Simulation summary

- AgAu3In (C2/c, No. 15): r2SCAN meta-GGA formation energy -0.13 eV per atom
- HfCuIr2Co2Al2 (P-4m2, No. 115): DFT (PBEsol) formation energy -0.56 eV per atom
- Y2Pt3PdGa2 (P3m1): r2SCAN meta-GGA density of states within about 0.2 eV of the Fermi level 0.488 states/eV per atom, shear modulus (Hill average) 45.13 GPa, Young's modulus (Hill average) 121.7 GPa, elastic constant C11 203.7 GPa, elastic constant C12 129.1 GPa, elastic constant C13 91.22 GPa
- BaPdGa6 (P4/mmm), -1% biaxial strain in the (001) plane: TM (remark: doubtful) density of states within about 0.2 eV of the Fermi level 0.335 states/eV per atom
- Mg2Zn3S2O3 (P1): MACE-MPA-0 (machine-learned potential) volume 15.3 Å³ per atom
- Ti2CoPtSi2 (R3m, No. 160), in the Ti2CoNiSi2 lattice: MN15-L calculated band gap 0.00 eV
- AlBSb2 (R3m, No. 160): r2SCAN meta-GGA density of states within about 0.2 eV of the Fermi level 0.025 states/eV per atom, shear modulus (Hill average) 44.40 GPa, Young's modulus (Hill average) 109.7 GPa, elastic constant C11 126.8 GPa, elastic constant C12 33.37 GPa, elastic constant C13 34.45 GPa
- Nb2VNi (Ama2), +1.6% uniaxial strain along [010], other dimensions held: HSE06 hybrid DFT density of states within about 0.2 eV of the Fermi level 0.702 states/eV per atom, energy relative to the unstrained cell 3.449 meV/atom, uniaxial stress, positive in tension 4.611 GPa
- Ni2AuIn2 (P3m1, No. 156), under 4 GPa: r2SCAN meta-GGA calculated band gap 0.00 eV
- Fe4GaAlN2 (P-6m2): HSE06 hybrid DFT calculated band gap 0.00 eV
- Ta4RhCu3Al4 (Amm2, No. 38), under 10 GPa: r2SCAN meta-GGA volume 13.9 Å³ per atom
- cesium tetrafluoromanganate(II) (Cs2MnF4) (I4/mmm, No. 139): HSE06 hybrid DFT calculated band gap 4.50 eV
- bismuth selenobromide (BiSeBr) (P3m1, No. 156): PET-OMat-S+D3(BJ) (machine-learned potential) formation energy -0.68 eV per atom
- K4NaLiB2P4 (Cm), at 2 GPa: r2SCAN meta-GGA volume 24.0 Å³ per atom
- ordered Mg0.5Hg0.5S0.75Se0.25 (R3m, No. 160): DFT (PBEsol) bulk modulus 56 GPa
- AgCu2PS4 (I-42m, No. 121): DFT (PBEsol) volume 17.9 Å³ per atom
- VNiSi (Pnma, No. 62), [001] axis strained uniaxially by -1.2%: r2SCAN meta-GGA volume 11.9 Å³ per atom
- Ba2ScTaO6 (P4/mmm, No. 123), [001] axis strained uniaxially by -0.5%: DFT (PBEsol) volume 13.8 Å³ per atom
- CeIn2 (Cmmm, No. 65): DFT (PBEsol) volume 25.4 Å³ per atom
- Mg5ZnS2Te4 (P3m1, No. 156): DFT (PBEsol) formation energy -0.89 eV per atom
- LaAlB2O6 (R-3, No. 148): DFT (PBEsol) calculated smallest direct gap 4.912 eV
- ilmenite-type ZnGeO3 (R-3): HSE06 hybrid DFT calculated band gap 4.42 eV
- ordered RbAu3Sn0.5Si0.5 (R3m, No. 160): r2SCAN meta-GGA (remark: doubtful: the gap is so narrow that the bands may be crossed or inverted) calculated band gap 0.05 eV
- hafnium triselenide (HfSe3) (P21/m, No. 11): HSE06+D3(BJ) calculated smallest direct gap 1.362 eV